DFT results

PBEsol predicts that Mg3NiO4 (space group Cmmm) has a shear modulus (Hill average) of 116.9 GPa, a Young's modulus (Hill average) of 285.8 GPa, a highest zone-centre vibration of the computed cell of 550.1 cm⁻¹, a largest spin moment on one atom of 1.558 μB, a Poisson's ratio (Hill average) of 0.222 and a longitudinal speed of sound in a polycrystal of 8.614 km/s.